Within HSE06, Ca1 In2 O1 S3 (Cm) is found to have a formation energy of -1.29 eV/atom.